Computed values

Within transition-state theory on rev-vdW-DF2//r2SCAN+rVV10 (no better than guessing on published processes), the initial uptake of (1-ethyl-1,4-cyclohexadiene)(ethylbenzene)ruthenium with no inhibitor on bare Ru(0001) versus amorphous Al2O3 with 7.2 OH per nm² (precursor at 10 Pa) (remark: this method missed its lab check on sticking probabilities; first steps on ideal surfaces, not a film's selectivity; one patch of a glass that a learned potential made; the limits are for a further step that takes 1 s or no time; the slab has a lower form; this approach missed its lab check on selectivity; uptake on Al2O3 may be too low; uptake on Ru(0001) may be too high) is found to have a lower bound on log10(r_uptake on Ru(0001) / r_uptake on Al2O3) at 150 °C of 13.1, a lower bound on log10(r_uptake on Ru(0001) / r_uptake on Al2O3) at 250 °C of 11.8, a lower bound on log10(r_uptake on Ru(0001) / r_uptake on Al2O3) at 350 °C of 10.9, an upper limit of the log10 uptake-rate ratio Ru(0001)/Al2O3 at 150 °C of 20.0, an upper limit of the log10 uptake-rate ratio Ru(0001)/Al2O3 at 250 °C of 20.0 and an upper limit of the log10 uptake-rate ratio Ru(0001)/Al2O3 at 350 °C of 19.0.